According to HSE03, the Ta5Rh4Pd (101) surface (space group P4/mmm) (8.4 Å thick film) (remark: doubtful: it includes the strain energy of another functional's geometry) has an E_surf of 2.72 J/m².